1. aqueous oxidation of the Si-H bond of Si(OSiH3)(SiH3)2-H (a cluster model of silicon's native oxide) by H2O2 with HCl, multi-step oxidation pathway, 3 extra explicit waters, 1 mol L⁻¹ pre-associated etchant: ωB97M-V/SMD//B3LYP-D4 (remark: this method missed its lab check; the change with temperature is unreliable) effective activation Gibbs energy at 80 °C (maximum rise above the lowest preceding minimum, reactants included) 129.0 kJ/mol, decadic logarithm of the Eyring–Polanyi rate per bond in s⁻¹ at 80 °C with the pre-formed etchant complex at 1 mol dm⁻³ -6.2
2. the aqueous cleavage of the Si-O bond of Si(OH)2-O in the ring Si(OH)2O(SiH2O)4 (a cluster model of SiO2) by HF2⁻ with NH4⁺, 3 further explicit waters, etchant at 1 mol/L, its parts already together, associative path: ωB97M-V/SMD//B3LYP-D4 (remark: this method missed its lab check; the change with temperature is unreliable) effective activation Gibbs energy at 80 °C (maximum rise above the lowest preceding minimum, reactants included) 51.3 kJ/mol, decadic logarithm of the Eyring–Polanyi rate per bond in s⁻¹ at 80 °C with the pre-formed etchant complex at 1 mol dm⁻³ 5.3
3. the aqueous oxidation of the Si-Si bond of SiF3-SiH3 (a cluster model of silicon) by H2SO5, 3 further explicit waters, etchant at 1 mol/L, its parts already together, multistep oxidation: ωB97M-V/SMD//B3LYP-D4 (remark: this method missed its lab check; the change with temperature is unreliable) effective activation Gibbs energy at 80 °C (maximum rise above the lowest preceding minimum, reactants included) 83.6 kJ/mol, decadic logarithm of the Eyring–Polanyi rate per bond in s⁻¹ at 80 °C with the pre-formed etchant complex at 1 mol dm⁻³ 0.5, effective activation Gibbs energy at 130 °C (maximum rise above the lowest preceding minimum, reactants included) 93.1 kJ/mol, decadic logarithm of the Eyring–Polanyi rate per bond in s⁻¹ at 130 °C with the pre-formed etchant complex at 1 mol dm⁻³ 0.9
4. aqueous oxidation of the Si-Si bond of SiF3-SiH2BH3⁻ (a cluster model of boron-doped silicon) by H2O2, 3 additional explicit water molecules, 1 M etchant, stepwise oxidation: ωB97M-V/SMD//B3LYP-D4 (remark: this method missed its lab check; the change with temperature is unreliable) effective activation Gibbs energy at 80 °C (maximum rise above the lowest preceding minimum, reactants included) 103.0 kJ/mol, log10 of the reaction rate per bond in 1/s from the Eyring equation at 80 °C with 1 M etchant -2.4